Benchmark for Cs3VCl6·4H2O (Immm)

Density. Experiment gives 2.74 g/cm³ (single crystal). Calculations give 2.7 g/cm³ with r2SCAN+U.